First-principles data

| Compound | Space group | Case | Functional | Result |
|---|---|---|---|---|
| tetragonal Al₄Rh₂Mn | #123 | on the lattice of MnRh2Cd4 | MACE-MPA-0 (machine-learned potential) | shear modulus (Hill average) 30.55 GPa; Young's modulus (Hill average) 67.59 GPa; elastic constant C11 80.11 GPa; elastic constant C12 -7.93 GPa; elastic constant C13 16.32 GPa; elastic constant C33 48.19 GPa |
| Sn9Si7 | P3m1 | +0.75% biaxial strain in the (0001) plane | GFN1-xTB (tight binding) | volume 28.4 Å³ per atom |
| tetragonal Al₃Co₃NbTa | #99 | - | DFT-LDA | density of states within about 0.2 eV of the Fermi level 0.869 states/eV per atom |
| Ru3PdGa4 | R-3m | - | r²SCAN | density 10.46 g/cm³; mean distance to the nearest neighbour 2.574 Å; lattice constant a 4.257 Å; lattice constant c 20.89 Å; mean distance from the Pd site to its 14 nearest neighbours 2.782 Å |